Crystal	System	Method	Remark	Result
Zn impurity at the hcp Ru (11-22)[1-100] symmetric tilt GB	substituting for Ru, 1.06 solute atoms per nm²	r²SCAN + Landauer transport	this method missed its lab check on pure metals' clean boundaries; may not be converged	specific resistance added to the clean boundary's 0.084 fΩ m²; specific resistance 0.475 fΩ m²; mean electron reflection probability 44.4 %; Landauer conductance per area 0.9345 ×10¹⁵ S/m²
interstitially O-doped asymmetric Σ75 52.2° (3 -4 0)/(2 -11 10) GB of CsCl-type NiAl	site ranked 128 of 141 from the most stable by a learned potential, 0.81 solute atoms per nm²	PBEsol + Landauer transport	the same calculation in r2SCAN missed its lab check on pure metals' clean boundaries; may depend on the cell's size; may not be converged	specific resistance added to the clean boundary's 0.111 fΩ m²; specific resistance 0.800 fΩ m²; mean electron reflection probability (incident from the (3 -4 0) grain) 45.1 %; mean electron reflection probability (incident from the (2 -11 10) grain) 45.5 %; Landauer conductance per area 0.5658 ×10¹⁵ S/m²
C at the grain boundary of a Σ3 (112)[1-10] symmetric tilt bicrystal of fcc Cu	interstitial, 1.6 solute atoms per nm²	PBEsol + Landauer transport	the same calculation in r2SCAN missed its lab check on pure metals' clean boundaries; may not be converged	specific resistance added to the clean boundary's 0.181 fΩ m²; specific resistance 0.285 fΩ m²; mean electron reflection probability 24.3 %; Landauer conductance per area 0.8536 ×10¹⁵ S/m²
O at the Σ5 (001) twist grain boundary in fcc Rh	substituting for Rh, 2.77 solute atoms per nm²	PBEsol + Landauer transport	the same calculation in r2SCAN missed its lab check on pure metals' clean boundaries; the solute changed the boundary's structure; may not be converged	specific resistance added to the clean boundary's 0.093 fΩ m²; specific resistance 0.514 fΩ m²; mean electron reflection probability 54.8 %; Landauer conductance per area 1.067 ×10¹⁵ S/m²
P at the Σ9 (221)[1-10] symmetric tilt boundary in body-centred cubic Mo	substituting for Mo, 1.12 solute atoms per nm²	PBEsol + Landauer transport	the same calculation in r2SCAN missed its lab check on pure metals' clean boundaries; may not be converged	specific resistance added to the clean boundary's -0.031 fΩ m²; specific resistance 0.814 fΩ m²; mean electron reflection probability 50.2 %; Landauer conductance per area 0.6165 ×10¹⁵ S/m²
substitutional Zn on Si sites at the Σ11 (113)[1-10] STGB in fluorite CoSi<sub>2</sub>	1.07 solute atoms per nm²	PBEsol + Landauer transport	the same calculation in r2SCAN missed its lab check on pure metals' clean boundaries; may not be converged	specific resistance added to the clean boundary's -0.38 fΩ m²; specific resistance 1.49 fΩ m²; mean electron reflection probability 54.8 %; Landauer conductance per area 0.3667 ×10¹⁵ S/m²
O at the [1-10]-tilt Σ11 (113) symmetric grain boundary in fcc Ir	substituting for Ir, 2.72 solute atoms per nm²	PBEsol + SOC + Landauer transport	the same calculation in r2SCAN missed its lab check on pure metals' clean boundaries; may not be converged	specific resistance added to the clean boundary's 0.163 fΩ m²; specific resistance 0.495 fΩ m²; mean electron reflection probability 48.9 %; Landauer conductance per area 0.9883 ×10¹⁵ S/m²
Cu on the Si site at the (110) twin boundary in MnP-type NiSi	2.94 solute atoms per nm²	PBEsol + Landauer transport	the same calculation in r2SCAN missed its lab check on pure metals' clean boundaries; may not be converged	specific resistance added to the clean boundary's 0.32 fΩ m²; specific resistance 1.47 fΩ m²; mean electron reflection probability 47.5 %; Landauer conductance per area 0.3235 ×10¹⁵ S/m²
interstitially C-doped asymmetric Σ75 52.2° (3 -4 0)/(2 -11 10) GB of CsCl-type RuAl	site ranked 89 of 125 from the most stable by a learned potential, 0.75 solute atoms per nm²	r²SCAN + Landauer transport	this method missed its lab check on pure metals' clean boundaries	specific resistance added to the clean boundary's 0.127 fΩ m²; specific resistance 1.47 fΩ m²; mean electron reflection probability (incident from the (3 -4 0) grain) 66.6 %; mean electron reflection probability (incident from the (2 -11 10) grain) 66.7 %; Landauer conductance per area 0.4541 ×10¹⁵ S/m²
C at the Σ3 (111) symmetric tilt boundary about [1-10] in bcc W	interstitial, 2.87 solute atoms per nm²	r²SCAN + Landauer transport	this method missed its lab check on pure metals' clean boundaries; the functionals differ widely on the added resistance; may not be converged	specific resistance added to the clean boundary's -0.11 fΩ m²; specific resistance 1.36 fΩ m²; mean electron reflection probability 53.5 %; Landauer conductance per area 0.3928 ×10¹⁵ S/m²